According to DFT-r2SCAN, monoclinic Pb3CdSn2Te6 (space group Pm) has an electronic DOS in a window of about ±0.4 eV centered on the Fermi energy of 0.073 states/eV per atom.

According to DFT-r2SCAN, Rh6NiAl5 (space group Cmmm) has an electronic DOS in a window of about ±0.4 eV centered on the Fermi energy of 0.321 states/eV per atom, a spin polarization around the Fermi energy of -39.79 % and a highest spin moment of any atom of 1.071 μ_B.

At the DFT-PBEsol level, a Zn-on-Ni substitution (Zn_Ni) in tetragonal SrVNiAs2 (space group I-4m2) (1/5 substitution) shows an electronic DOS in a window of about ±0.4 eV centered on the Fermi energy of 0.576 states/eV per atom, a spin polarization around the Fermi energy of 35.01 %, a M_tot per cell of 6.417 μ_B and a highest spin moment of any atom of 1.216 μ_B.

At the WC level, cubic PdIn (space group Pm-3m) shows an electronic DOS in a window of about ±0.4 eV centered on the Fermi energy of 0.377 states/eV per atom.

At the DFT-r2SCAN level, WPt6Zn (space group P4/mmm) shows an electronic DOS in a window of about ±0.4 eV centered on the Fermi energy of 0.532 states/eV per atom.

At the optB88-vdW level, the neutral Ba vacancy (V_Ba) (13-fold site) in orthorhombic Ba7Al4Ge9 (space group Fmm2) (simulation box of 40 atoms) shows an electronic DOS in a window of about ±0.4 eV centered on the Fermi energy of 0.335 states/eV per atom.

At the BLYP level, a Ge-on-In substitution (Ge_In) in tetragonal Mg2AuIn (space group P4/mmm) (1/8 substitution) shows an electronic DOS in a window of about ±0.4 eV centered on the Fermi energy of 0.334 states/eV per atom.

According to DFT-PBEsol, a Fe-on-Pt substitution (Fe_Pt) in tetragonal PtAuCu6 (space group P4/mmm) (1/4 substitution) has an electronic DOS in a window of about ±0.4 eV centered on the Fermi energy of 0.385 states/eV per atom, a spin polarization around the Fermi energy of -29.70 %, a M_tot per cell of 2.649 μ_B and a highest spin moment of any atom of 2.736 μ_B.

At the DFT-r2SCAN level, monoclinic SrMo8C9 (space group Cc) (intermediate pair) shows an electronic DOS in a window of about ±0.4 eV centered on the Fermi energy of 0.442 states/eV per atom.

According to HSEsol, monoclinic Ba3LiZn2Cd3Ga6 (space group C2) has an electronic DOS in a window of about ±0.4 eV centered on the Fermi energy of 0.419 states/eV per atom.

At the DFT-PBEsol level, tetragonal Sr2Pd4Ge3Si (space group P-4m2) shows an electronic DOS in a window of about ±0.4 eV centered on the Fermi energy of 0.495 states/eV per atom.

According to DFT-PBEsol, an In-on-Sn substitution (In_Sn) (site 2 of 3) in trigonal AuCu2Sn3 (space group P-3m1) (1/18 substitution) has an electronic DOS in a window of about ±0.4 eV centered on the Fermi energy of 0.330 states/eV per atom.